{"compound": "Al2TiLa3O9", "space_group": "Cmmm, #65", "method": "DFT-r2SCAN", "lattice constant a [Å]": 5.409, "lattice constant b [Å]": 16.27, "lattice constant c [Å]": 3.867}